Calculated properties

## cubic Ti₇Pt₆Cu₃N₃ in Pm3̄m, cubic
r²SCAN results
formation energy: -1.0 eV per atom

## CaNi9Rh3Ge2As5 in Pm, interstitial He
r²SCAN results
change of the cell's net moment with one He atom added: 0.00 μB

## cubic ZrO₂ in Fm3̄m, cubic
r²SCAN results
density: 6.21 g/cm³
cohesive energy: 7.48 eV/atom
measured: density = 6.09 g/cm³ (cubic, approximate); ZrO2 (phase not stated): cohesive energy = 7.7 eV per atom (heat of atomization, solid oxide)

## double perovskite Ca₃TeO₆, (011) surface
r²SCAN results
surface energy: 1.3 J/m²